The (001) surface of ScHf4N5 (I4/m) (6.8 Å film) was studied in PBE, where its density of states within about 0.2 eV of the Fermi energy equals 0.317 states/eV per atom.